DFT results

formula & space group & system & method & remark & result \\
\hline
W2MoS4Se2 & - & Sb substituting for Se (next to 2 Mo and 1 W) in a sheet, 1 in 6 & GGA-PBEsol & doubtful & work function 5.7 eV \\
TiSiGe & P2/c, #13 & (0 0 1) slab, 9.0 Å thick film & GGA-PBE & doubtful: it includes the strain energy of another functional's geometry & γ$_{surf}$ 1.6 J/m² \\
NaScZn$_4$N$_4$ & P2/m, #10 & - & PET-OMAD-S (machine-learned potential) & - & VRH shear modulus G 79.17 GPa; Hill-averaged Young's modulus 196.4 GPa; polycrystalline Poisson's ratio ν (Hill average) 0.240; polycrystalline longitudinal elastic wave velocity v$_l$ 6.378 km s⁻¹; transverse wave speed c$_T$ in a polycrystalline solid 3.728 km s⁻¹; Debye temperature from elastic wave velocities 549.5 K \\
Sc$_5$InN$_6$ & C2/m, #12 & - & GGA-PBE & - & shortest nearest-neighbor distance 2.212 Å \\